{"formula": "CrVO4-type AlPO4", "xc": "a fit to the RPA's screening (on r2SCAN's bands)", "inverse range of the screening [Å⁻¹]": 1.51}
{"formula": "PdNi3Sb3", "sg": "Cmcm", "xc": "r2SCAN+rVV10", "density [g/cm³]": 9.32, "energy above competing phases [meV/atom]": 67, "cohesive energy [eV/atom]": 4.17, "states at Fermi level [per eV per atom]": 0.47}